| formula | space group | case | method | result | expt. |
|---|---|---|---|---|---|
| Zn2SnSiO6 | R3 | - | optB88-vdW | hole effective mass m_h* harmonically averaged over directions 2.198 m_0 | - |
| Ga2AlN3 | P3m1 | +1.5% biaxial strain in the (0001) plane | PBE | hole effective mass m_h* harmonically averaged over directions 0.524 m_0; strain energy per atom 6.480 meV/atom; average in-plane stress (tensile positive) 5.966 GPa | - |
| CaCd2P2 | P-3m1 | at 1.5 GPa | PBEsol | hole effective mass m_h* harmonically averaged over directions 0.179 m_0 | - |
| 2H-SiC | P63mc | +2.4% biaxial strain in the (10-10) plane | PBE | hole effective mass m_h* harmonically averaged over directions 0.643 m_0 | unstrained SiC (6H, P63mc): hole mass 1 m_e |